First-principles data

formula  space group  system  theory  remark  result
α-cristobalite SiO2(101) surface with 4.9 single silanol groups per nm²  -  band of the bend of OH bonded to Hf and Si (one mode per cell) at the reacting site before the step O-HfCl3* + H2Se → O-HfCl2(SeH)* + HCl (earlier: HfCl4 binds at O-H and loses Cl as HCl), computational cell 1.6 nm² in area  PBEsol  such values missed their lab check in r2SCAN+rVV10  harmonic wavenumber 1142 cm-1
wurtzite gallium(III) nitride  -  nearest-neighbor N_i–Sc_Ga pair, charge +1, Cs symmetry, local vibrational mode: the 2nd highest of 2, in a phonon gap  RPBE at r2SCAN's lattice  its lab check passed, but had no case like this  harmonic wavenumber 382 cm-1
hafnium dioxide  Pca21, #29  nearest-neighbor O_i–H_i pair, charge -1, at a 3-fold site of O, C1 symmetry, local vibrational mode: the highest of 3, mainly a stretch of O-H  PBEsol at r2SCAN's lattice  rough, as the stretch pulls hard on its neighbours  harmonic wavenumber 2948 cm-1
β-Si3N4(0001) with 6.0 NH2 and 6.0 NH per nm²  -  band of the Mo-N stretch of N bonded to Mo and Si (mixed with the Si-N stretch of N bonded to Mo and Si; twist of NH2 bonded to two Si; one mode per cell) at the reacting site before the step N-MoF5* + NH3 → N-MoF4(NH2)* + HF (earlier: MoF6 binds at N-H and loses F as HF; one surface proton had also moved), 1.5 nm² cell  r2SCAN+rVV10  such values missed their lab check in r2SCAN+rVV10  harmonic wavenumber 1108 cm-1
amorphous InGaZnO4 surface carrying 6.9 × 10¹⁴ OH/cm²  -  band of the antisymmetric deformation of CH3 bonded to Si (4 modes per cell) at the reacting site after the step O-H* + O-SiMe2(NMe2)* → (O)2SiMe2* + HNMe2 (earlier: SiMe2(NMe2)2 binds at O-H and loses NMe2 as HNMe2), computational cell 1.2 nm² in area  r2SCAN+rVV10  such values missed their lab check in r2SCAN+rVV10; one small patch, and a learned potential made the glass; the product may have lower forms  harmonic wavenumber (intensity-weighted mean) 1447 cm-1; harmonic wavenumber with D in place of H 1044 cm-1
Si(100)-(2×1):H with one H bonded to each Si of every dimer  -  band of the symmetric N-C stretch of CH3 bonded to N (2 modes per cell) at the reacting site after the step Si-H* + HfCp(NMe2)3 → Si-Hf(C5H5)(NMe2)2* + HNMe2, computational cell 1.2 nm² in area  PBEsol  the product may have lower forms  harmonic wavenumber (intensity-weighted mean) 949 cm-1
pristine Ru(0001) slab  -  band of the symmetric Ru-N stretch of NH2 bonded to two Ru (one mode per cell) at the reacting site after the step NH3 → NH2* + H* (NH3 dissociates at a bond to H), computational cell 1.0 nm² in area  r2SCAN+rVV10  such values missed their lab check in r2SCAN+rVV10; the product may have lower forms  harmonic wavenumber 517 cm-1; harmonic wavenumber with D in place of H 491 cm-1
hexagonal lanthanum(III) oxide  -  nearest-neighbor Si_La–F_O pair, charge +2, at a 6-fold site of O, Cs symmetry, local vibrational mode: the 4th highest of 4, mainly a stretch of O-Si  r2SCAN  its lab check passed, but had no case like this  harmonic wavenumber 773 cm-1; harmonic wavenumber (³⁰Si in place of ²⁸Si at the defect's Si) 762 cm-1